Compound  Space group  System  Method  Result
Ti₂Si₃C₅  Imm2  neutral interstitial hydrogen (Hᵢ), 50-atom simulation cell  r2SCAN  largest displacement magnitude among host-lattice atoms 0.121 Å
Rh₂Ta  Cmcm  -  PBEsol+DMFT  largest long-lived d-shell local moment in the paramagnetic state 0.055 Bohr magnetons; largest instantaneous d-shell moment m_inst 1.256 Bohr magnetons; mass enhancement m*/m 1.077
Cd₃S₂Se  Cc  (010) slab, 3.6 Å thick film  BLYP+D3  EA 3.32 eV
Ga₈Te₅S₃  P3m1  substitutional antimony impurity at the sulfur site (Sb_S) (site 2 of 3), 1/9 substitution  PBE0  calculated largest energy gap near the Fermi level 0.769 eV; calculated HOMO-LUMO energy gap ΔEHL 0.476 eV; highest spin moment of any atom 0.234 Bohr magnetons